Task: estimate the PBE result for TiMo7 in P2/m (shear strain of +5.4% between the [100] and [010] directions).
Answer: mean distance to the nearest neighbour 2.692 Å, shortest distance from Mo to its first shell of neighbours 2.689 Å and longest distance from Mo to its first shell of neighbours 2.787 Å

Task: estimate the rev-vdW-DF2 result for W2SnMoSe4Te4 in Cm (+2% biaxial strain in the (100) plane, other dimensions held).
Answer: mean distance to the nearest neighbour 2.666 Å, shortest distance from Mo to its first shell of neighbours 2.591 Å and longest distance from Mo to its first shell of neighbours 3.060 Å

Q: What does r²SCAN give for caesium germanium bromide in Pm-3m (lattice fixed to that of CsSnBr3)?
A: The mean distance to the nearest neighbour is 3.163 Å and the mean distance from the Ge site to its 6 nearest neighbours is 2.921 Å.

Q: What does PBE give for ScZnSi in P-6m2 (lattice fixed to that of ScAuSi)?
A: The mean distance to the nearest neighbour is 2.636 Å and the mean distance from the Zn site to its 3 nearest neighbours is 2.457 Å.